Compound & Space group & Theory & Energy of mixing from HfSiO4 and HfGeO4 in the I41/amd structure [meV/atom] & Hole mass (harmonic mean over directions) [m_e] \\
\hline
Hf$_{2}$SiGeO$_{8}$ & No. 119 & DFT-PBEsol & 6.500 & 2.551 \\